First-principles data

Calculations on the (010) face of Cd₂ZnS₂Te (Cm, monoclinic) (d_slab = 6.2 Å) with DFT-r2SCAN yield a surface energy of 0.37 J/m².
Calculations on CoAgAl2 (I-4m2) with r²SCAN+rVV10 yield a volume of 13.6 Å³ per atom.
Calculations on Zr₂PdNiCu₂Ga₂ (P4̄m2, tetragonal) with DFT-HSE06 yield a density of states within about 0.4 eV of the Fermi level of 0.288 states/eV per atom.
With DFT-HSE06, we obtain for the (010) face of LaPdCuSn₂ (P2₁/m, monoclinic) (d_slab = 8.9 Å) a density of states within about 0.2 eV of the Fermi level of 0.488 states/eV per atom.
With DFT-PBEsol, we obtain for Cr₂Co₃Ni₃ (Fmmm, orthorhombic) (remark: doubtful) a mean distance from Co to its 12 nearest neighbours of 2.457 Å.
Calculations on a (010) film of Tl4InI5 (about 10 Å thick, with Au for the outermost In) with N12 yield an ionization energy of 4.82 eV.
Calculations on Ti₂CoIr₃ (R3̄m, rhombohedral) with DFT (LDA) (remark: doubtful: it includes the strain energy of another functional's geometry) yield an energy of mixing from TiCo2 and TiIr2 in the Fd-3m structure of -92.04 meV/atom.
Calculations on La₂AgBi (P4/mmm, tetragonal) with r²SCAN+SOC yield a density of states within about 0.4 eV of the Fermi level of 0.850 states/eV per atom.
Calculations on the (010) face of Ag₂Se (Pnma, orthorhombic) (d_slab = 7.2 Å) with PBEsol+D3(BJ) (remark: doubtful: it includes the strain energy of another functional's geometry) yield a surface energy of 1.04 J/m².
With DFT-PBEsol, we obtain for a neutral Co vacancy (next to 6 Co, 2 V and 4 Zn) in VCo5Zn2 (I4/mmm) (32-atom cell) a mean outward shift of the defect site's first shell of neighbours of -0.016 Å and a largest shift of a host atom of 0.053 Å.
Calculations on PdZn3 (I4/mmm) with PET-OMat-S (machine-learned potential) yield a formation energy of -0.36 eV per atom.
Calculations on the (001) surface of AuGaTe3 (P-1) (12.5 Å film) with DFT-r2SCAN (remark: doubtful: it includes the strain energy of another functional's geometry) yield a surface energy of 0.27 J/m².